Calculated properties

Formula	Space group	Functional	Mean bond length at the Ba site for 5-fold coordination [angstrom]
Zn₂Ca₃BaN₄	Amm2	GGA-PBE	2.668